{"formula": "Sr2PtZn", "sg": "Amm2", "case": "Hg substituting for Zn, 1 in 6", "xc": "OFR2", "remark": "doubtful: it includes the strain energy of another functional's geometry", "substitution energy E_sub [eV]": -0.29}
{"formula": "HfZrV2C3N", "sg": "P2/m, No. 10", "xc": "r²SCAN", "E_form [eV per atom]": -1.00}
{"formula": "CoSn2", "sg": "I4/mcm", "case": "Fe substituting for Co, 1 in 8", "xc": "HSEsol", "D(E) averaged from about 0.4 eV below to about 0.4 eV above EF [states/eV per atom]": 0.302}
{"formula": "thorium(IV) chloride (100)", "sg": "I41/a, No. 88", "case": "12.9 Å film", "xc": "HSE06", "valence band maximum below the vacuum level [eV]": 9.17}